Computed values

Hf1 O4 Zr1 [Pc, no. 7], Ge incorporated on the Hf sublattice (GeHf), polar orthorhombic phase, Hf and Zr in alternate (001) planes, charge -1, spin 1/2, about C1 symmetry, nucleus: Ge with 3 O at 1.85 to 1.93 Å, part of the defect and with the most spin
functional: DD-PBE0 on HSE06 geometries
remark: this charge is never the stable one; the isotropic part lacks core polarization
isotropic component of the germanium-73 hyperfine tensor: -1111 MHz
⁷³Ge anisotropic hf coupling A<sub>aniso</sub> (A∥ = A<sub>iso</sub> + 2A_aniso): -13.1 MHz

gaseous C4HF6 (SMILES F[C]1C(F)C(F)(F)C1(F)F)
functional: ωB97M-V//ωB97X-D3(BJ)
remark: not checked against measurements
adiabatic electron affinity (EA_a): 2.69 eV

InGaZnO<sub>4</sub> (amorphous, low density, 4.75 g/cm³), Ga atom (bonded to 5 O; 3.50 Å from the defect) at interstitial H (charge -1; as H on metal; nearest metals Zn at 1.6 Å, In at 2.1 Å, Zn at 2.1 Å, Ga at 3.0 Å and In at 3.2 Å)
functional: HSE06 on r²SCAN geometries
remark: such values missed their lab check; a learned potential made the glass; usually not the lowest form at this charge
⁷¹Ga quadrupole coupling C_Q (eQV_zz/h): 4.8 MHz

the gas-phase reaction WCl5 + Si(OH)2(OSiH3)2 → W(OSi(OH)(OSiH3)2)Cl4 + HCl, second reactant: a molecular model of a geminal silanol; surface modeled: silica
functional: ωB97X-D3(BJ)
activation entropy at 298 K and 1 bar relative to the separated reactants on the doublet surface: -205.8 J/(mol K)
ΔZPE‡ (doublet, relative to separated reactants): -7.4 kJ mol⁻¹

clean Ru(0001) surface, reaction RuO4 → RuO3* + O* at a full inhibitor layer of butyl(dimethylamino)dimethylsilane (bound by SiMe2(nBu)(NMe2) → SiC8H20N* + ½ H2; 1.9 per nm²), less one molecule per cell,, 1.57 nm² cell
functional: rev-vdW-DF2//r²SCAN+rVV10
remark: not checked against measurements; an unconfirmed saddle
ΔE‡ relative to the separated reactants: -4.62 eV
inhibitor-induced shift in transition-state energy (inhibited minus uninhibited surface, each at its best site): -0.08 eV

gas-phase dissociation SiF3(acac) → SiF3 + acac, acac: acetylacetonato
functional: PBE0-D3(BJ)//ωB97X-D3(BJ)
remark: not checked against measurements
BDE at 0 K: 4.61 eV

As substituting for Si at the coincidence interface of tetragonal MoSi2(110) with β-Si3N4(0001), one solute atom per 0.53 nm², matched at 3:1 surface cells, rotated by 29.9°, Si3N4 strained by 3.1% and 2.8%
functional: DFT-PBEsol
remark: not checked against measurements; an idealized interface, with no sites tried inside the Si3N4
segregation energy at the most stable site, relative to a substitutional site in bulk MoSi<sub>2</sub> (negative = favorable segregation): -0.92 eV

wurtzite InN, O incorporated on the N sublattice (ON), charge +1, no free-carrier scattering, 1e20 defects/cm³, averaged over directions
functional: r²SCAN + T-matrix and Boltzmann transport
remark: this method missed its lab check on dopants that give free carriers; the defect's scattering is probably a little low
suppression of the phonon thermal conductivity at 300 K: 17 %
excess thermal resistivity at 300 K: 1.7 m K/kW

m-ZrO<sub>2</sub>, Zr interstitial (Zr<sub>i</sub>), charge +1, spin 1/2, about C1 symmetry, nucleus: Zr with 7 O at 2.13 to 2.29 Å and 1 Zr at 2.76 Å, 2.76 Å from the atom with the most spin
functional: PBEsol on HSE06 geometries
remark: hardly checked against measurements for such a metal; the orbital term is left out, and may be large; the isotropic part lacks core polarization
⁹¹Zr anisotropic hyperfine coupling constant b (A∥ = a + 2b): -12.1 MHz

hydroxylated anatase TiO<sub>2</sub>(001) slab with 4.7 terminally bound OH per nm² of surface, O atom (in C6H15O3Ti; bonded to C and Ti, and to Ti of the surface) of the adsorbed product of the step O-Ti(OiPr)3* + H2O → O-Ti(OH)(OiPr)2* + iPrOH (earlier: Ti(OiPr)4 binds at O-H and loses OiPr as iPrOH), coverage 0.78 per nm²
functional: r²SCAN ΔSCF on r²SCAN+rVV10 geometries
remark: not checked against measurements; the real surface's full reconstruction is left out; the product may have lower forms
core-level O 1s binding-energy shift (relative to O bonded to C and Ti in gaseous Ti(OiPr)4): 0.21 eV
initial-state part of the O 1s shift (relative to O bonded to C and Ti in gaseous Ti(OiPr)4): 1.50 eV
final-state (screening) part of the O 1s shift (relative to O bonded to C and Ti in gaseous Ti(OiPr)4): -1.29 eV

Cl on O's site in amorphous In2O3, at an O site originally bonded to In at 2.09 Å, In at 2.14 Å, In at 2.17 Å, Fermi level at the conduction band minimum, against ½Cl2 and ½O2
functional: DFT-r2SCAN
remark: a learned potential made the glass; not checked against measurements; one site in one model
energy of formation for charge state +1: 0.41 eV

β-Si<sub>3</sub>N<sub>4</sub> [P6<sub>3</sub>/m, no. 176], C incorporated on the Si sublattice (CSi), charge -1, spin 1/2, about C1 symmetry, nucleus: Si with 4 N at 1.72 to 1.77 Å, 3.0 Å from the atom with the most spin
functional: PBEsol on HSE06 geometries
remark: this charge is never the stable one
net unpaired spin inside the atomic Voronoi polyhedron: 0.025 electrons